Calculated properties

KSbCl6 [C2/c, No. 15] | r2SCAN+rVV10 shifted to the HSE06 gap | refractive index at 4° from [001] at a wavelength of 589 nm 1.81 | n_b(589 nm) 1.83 | 589 nm index of refraction with vibration direction approximately normal to (100) 1.83
CrIr4Ga3 [P4/mmm] | r2SCAN | magnetic moment 0.00 Bohr magnetons per atom
PtAcH2 [R-3m, No. 166] | r2SCAN | wavelength of the reflectance dip 490 nm | R at the reflectance dip 7 %
La2SiP [Cmcm, No. 63] | r2SCAN+rVV10 | rigidity modulus 40.9 GPa | modulus of elasticity 103 GPa | transverse contraction ratio 0.26 | volumetric mass density 5.16 g cm⁻³ | bulk modulus (K) 71.9 GPa | universal anisotropy index A^U 0.86
SnFrSe2S [P-1, No. 2] | r2SCAN+rVV10 | average volume per atom 32.8 A^3/atom
SrCaGa [I4mm] | r2SCAN | V_zz at the Sr nucleus -0.89 ×10²¹ V/m² | quadrupole asymmetry parameter for strontium 0.00 | size of the Sr NMR quadrupolar coupling C_Q 6.54 MHz | highest pure quadrupole resonance frequency of strontium 1.09 MHz | V_zz at the Ca nucleus 0.78 ×10²¹ V/m² | quadrupole asymmetry parameter for calcium 0.00
WAgCa2O6 [P1, No. 1] | r2SCAN | m_h at 5° to [100] 5.8 m_0 | m_h* (4° from b) 13 m_0 | m* of holes at 3° from the normal to (001) 39 m_0
In4ZnPt [P4/mmm, No. 123] | r2SCAN | n(Pt 5d) per atom summed over filled states 9.0 | Pt 5d-band center vs. E_F (occupied states) -3.59 eV | n(Zn 3d) per atom summed over filled states 9.9 | Zn 3d-band center vs. E_F (occupied states) -7.85 eV | n(In 5s) per atom summed over filled states 1.2 | In 5s-band center vs. E_F (occupied states) -5.68 eV
AgK2CsO2 [I4/mmm, No. 139] | r2SCAN+rVV10 | computed energy gap 1.88 eV
AgPt4La2Sb3 [P-4m2, No. 115] | r2SCAN | average volume per atom 22.4 A^3/atom
Ag3PdCa [P2_1/m, No. 11] | r2SCAN | ω_p 5.26 eV | rms Fermi velocity ⟨v_F²⟩^(1/2) 7.99 ×10⁵ m/s | interconnect figure of merit ρλ 14.9 ×10⁻¹⁶ Ω m² | smallest intraband plasma frequency 5.04 eV | maximum plasma energy ħω_p 5.48 eV | figure of merit ρλ along the optimal transport axis 13.9 ×10⁻¹⁶ Ω m²
RbCmSe4 [P4/nbm, No. 125] | HSE06 | computed minimum vertical gap between the valence and conduction bands 2.28 eV | computed E_gap with SO coupling 1.33 eV
SnMg2O4 [Pbam, No. 55] | HSE06 | computed energy gap 4.70 eV
Ti2TaPtN [P4/mmm] | r2SCAN | real part of the relative permittivity at 633 nm 3.4 | dielectric loss factor ε″ at 633 nm wavelength 23
NiSr2H4 [Pmmn, No. 59] | r2SCAN | average Bader volume per Sr atom 20.5 Å3 | average Bader volume per Ni atom 22.7 Å3 | average Bader volume per H atom 10.5 Å3
CaYIr [F-43m] | HSE06 | computed E_gap with SO coupling 0.09 eV
PdAgTlBr5 [C2/c, No. 15] | r2SCAN+rVV10 | shortest Pd–Br distance 2.49 Å | shortest Ag–Br distance 2.62 Å | shortest Tl–Br distance 3.29 Å
GaRhMg3 [Cmcm, No. 63] | r2SCAN | color coordinate L* 80 | color coordinate a* 3 | CIE b* 1 | C* 3
SnIrCa [P4/nmm, No. 129] | r2SCAN | Ca-3d N(E_F) per eV per Ca atom 0.44 | Ir-5d N(E_F) per eV per Ir atom 0.34 | Sn-5s N(E_F) per eV per Sn atom 0.017 | Sn-5p N(E_F) per eV per Sn atom 0.39
PdFe2Br6Cl2 [P-3, No. 147] | r2SCAN+U+rVV10 | conduction-band density-of-states effective mass 3.8 m_0 | N_C (300 K) 1.9e+20 cm⁻³ | separation between the lowest conduction band and the next one of the same spin 0.05 eV | spin splitting between the conduction band edges 0.40 eV | valence-band hole effective mass 3.7 m_0 | valence-band density-of-states effective mass 4.8 m_0
CuPd4Ta [C2/m, No. 12] | r2SCAN | Ta-5d N(E_F) per eV per Ta atom 0.82 | Pd-4d N(E_F) per eV per Pd atom 0.21 | Cu-3d N(E_F) per eV per Cu atom 0.13
Sc2MgTiO [P4/mmm] | r2SCAN | ρλ along the worst axis 37.6 ×10⁻¹⁶ Ω m²
La4SiAs2Se [P2/m, No. 10] | HSE06 | computed energy gap 0.00 eV
WRu2Ir [Cmcm] | r2SCAN | NN Ru–Ru separation 2.67 Å | shortest W–Ru distance 2.69 Å | shortest Ru–Ir distance 2.70 Å